Simulation summary

monoclinic Rb6ICl5 [C2/m]
functional: r2SCAN+rVV10
theoretical minimum direct band gap: 4.83 eV
theoretical fundamental gap including spin–orbit effects: 4.60 eV

monoclinic SbP3O9 [Cc]
functional: HSE06 hybrid DFT
theoretical minimum direct band gap: 6.13 eV
theoretical fundamental gap including spin–orbit effects: 5.97 eV
theoretical direct band gap with SOC: 6.05 eV

monoclinic Zn3(BO3)(PO4) [Cm]
functional: GW (G₀W₀@r2SCAN)
theoretical minimum direct band gap: 6.46 eV
quasiparticle residue at the top of the valence band: 0.80
Z(CBM): 0.85
theoretical fundamental gap including spin–orbit effects: 6.31 eV
theoretical direct band gap with SOC: 6.45 eV

rhombohedral GaCr3TiSe8 [R3m]
functional: HSE06 hybrid DFT
theoretical minimum direct band gap: 1.14 eV